First-principles data

ordered In0.5Ga0.5Sb [P1, No. 1], neutral antisite Ga on the Sb sublattice (next to 3 Ga and 1 In), 36-atom cell, from the pure elements / r2SCAN (remark: doubtful) / formation energy: 1.28 eV
lead zirconium titanium oxide (Pb3ZrTi2O9) [Cmm2, No. 35], neutral antisite Zr on the Ti sublattice, 30-atom cell, from the pure elements / PBE (remark: doubtful) / formation energy: -0.56 eV
hafnium tin oxide (HfSn3O8) [P2/m, No. 10], neutral O vacancy defect (site 4 of 4), 24-atom cell, from the pure elements / MACE-MPA-0 (machine-learned potential) / formation energy: 4.43 eV
InO7ScSi2 [C2, No. 5], neutral O vacancy defect (site 1 of 4), 33-atom cell, from the pure elements / PBEsol / formation energy: 5.77 eV
ordered W0.25Mo0.75Se0.5Te1.5 [P3m1, No. 156], neutral antisite Se on the Te sublattice (site 5 of 6), 36-atom cell, from the pure elements / rVV10 / formation energy: -0.70 eV
titanium platinum silicide (TiPtSi) [Pnma, No. 62], neutral Ti vacancy defect, 24-atom cell, from the pure elements / PBEsol / formation energy: 3.26 eV
cobalt nickel phosphide (Co3Ni3P4) [Pmm2, No. 25], neutral P vacancy defect (next to 4 Co and 3 Ni), 30-atom cell, from the pure elements / MACE-MPA-0 (machine-learned potential) / formation energy: 1.83 eV
hafnium titanium nickel silicide (Hf2TiNiSi8) [Pm, No. 6], neutral Si vacancy defect (next to 2 Ni and 2 Si), 24-atom cell, from the pure elements / PET-OMat-S (machine-learned potential) / formation energy: 0.64 eV